Calculated properties

ordered AlTe0.5Se0.5, nanosheet
functional: HSE06@PBE
remark: doubtful
conduction band minimum below the vacuum level: 3.31 eV